[r2SCAN] ZnYCsTe2S in Cmcm: E_form = -1.45 eV/atom
[r2SCAN] IrVB in P-62m, non-spin-polarized: E_form = -0.59 eV/atom
[r2SCAN] SrMnP2 in Cccm: E_form = -0.81 eV/atom
[r²SCAN+rVV10] CsMnHfAsS2 in Cmcm: E_form = -1.31 eV/atom
[r2SCAN] Ni2TbSb2 in P4/nmm: E_form = -0.61 eV/atom
[HSEsol] TiK2TeS2 in Cmcm: E_form = -1.39 eV/atom
[HSE06] Th2KSe6 in Immm: E_form = -1.64 eV/atom
[r2SCAN] GaNa3P2 in Ibam: E_form = -0.54 eV/atom
[r²SCAN+D4] Hg3ZnBr4 in P-1: E_form = -0.61 eV/atom
[PBE] Li5AgO3 in R-3m: E_form = -1.40 eV/atom
[PBE0] Na(ClO4)He4 in Amm2: E_form = -0.31 eV/atom
[r²SCAN+rVV10] Mn3TlO6 in C2/m: E_form = -1.88 eV/atom
[r2SCAN] Na7O2Cl3 in I4/mmm: E_form = -1.72 eV/atom
[r2SCAN] Au3Mn4Y in P4/nmm: E_form = -0.40 eV/atom
[rev-vdW-DF2] GaHgCl4 in C2/m: E_form = -1.02 eV/atom
[r2SCAN] ThMgAl in I4/mmm: E_form = -0.23 eV/atom